Computed values

When a two-dimensional crystal of CdPb2Br6 is calculated with SCAN (remark: doubtful: it includes the strain energy of another functional's geometry), the energy of mixing from PbBr2 and CdBr2 as such sheets is 5.309 meV/atom.
We ran PBE on the (110) surface of zinc-blende GaAs [F-43m] (12.2 Å film) and found that its mean distance to the nearest neighbour is 2.474 Å, its distance between the film's outermost nuclei is 10.66 Å and its shortest distance between two atoms is 2.457 Å.
When the (110) face of SnSi2 [Imma] (3.9 Å film, hydrogen-capped) is calculated with PBE, the surface energy relative to the bulk and H2 molecules is 0.187 J/m².
When the (110) face of Co2GaSn [P4/mmm] (6.4 Å film) is calculated with PBE, the mean distance to the nearest neighbour is 2.541 Å, the distance between the film's outermost nuclei is 4.907 Å and the shortest distance between two atoms is 2.433 Å.